Calculated properties

Within PBEsol on HSE06 geometries, the Al–vacancy pair in silicon (charge -1, spin 1, about D3d symmetry, nucleus: Si with 4 Si at 2.34 to 2.36 Å, 2.35 Å from the atom with the most spin, mean of 12 alike) (remark: the ground state is unsure) is found to have an integrated spin magnetization in the atom's Voronoi volume of 0.022 electrons.